Calculated properties

Cd4Al3GaAs4O4 (space group P1, no. 1) was studied in r2SCAN+D3(BJ)-ATM (remark: doubtful: it includes the strain energy of another functional's geometry), where its ΔH_f equals -1.03 eV atom⁻¹.
Ag3PS4 (space group P-43m, no. 215) (+1.5% biaxial strain in (111), no Poisson relaxation) was studied in PBEsol (remark: without LO-TO splitting), where its maximum zone-center phonon frequency (no LO-TO splitting) equals 450 cm⁻¹.
Within AM05, NiCr (space group Pmma, no. 51) is found to have a ΔH_f of 0.02 eV atom⁻¹.
Within PBEsol, RbCd4P2Sb (space group R-3m) is found to have a compression modulus of 39 GPa.
Within PBEsol, AcZn2PN4 (space group I-42m, no. 121) is found to have a compression modulus of 161 GPa.
Lu3GaAlN5 (space group I4mm, no. 107) (lattice parameters set to Sc3GaAlN5 values) was studied in HSE06 (remark: doubtful), where its calculated smallest direct gap equals 0.650 eV.
In2SnI4 (space group C2/m, no. 12) (at a pressure of 1.5 GPa) was studied in PBEsol, where its calculated density equals 5.894 g/cm^3, its avg. NN distance r_NN equals 3.130 Å, its smallest first-neighbour distance of iodine equals 3.089 Å, its longest I–X distance (X = first-shell neighbor) equals 3.718 Å and its dilatation ΔV/V equals -19.51 %.
tau-MnAl (biaxial ε_∥ = -0.8%, (110) plane) was studied in r2SCAN, where its strain perpendicular to the (110) plane equals 0.606 %.
YZn3Al4 (space group P4/mmm, no. 123) was studied in PBEsol, where its compression modulus equals 84 GPa.
Zr2N (space group I4_1/amd, no. 141) (biaxial ε_∥ = +3%, (001) plane) was studied in PBEsol, where its lowest ω_opt(Γ) (< 0 if imaginary) equals 163.2 cm⁻¹.
BaZrN2 (space group P4/nmm, no. 129) was studied in PET-OMat-S (machine-learned potential), where its atomic volume equals 18.6 Å^3/atom.
Ga4As2BiP (space group I-4, no. 82) (+1.6% biaxial strain in (110), no Poisson relaxation) was studied in PET-OMat-S (machine-learned potential), where its lowest ω_opt(Γ) (< 0 if imaginary) equals 62.05 cm⁻¹.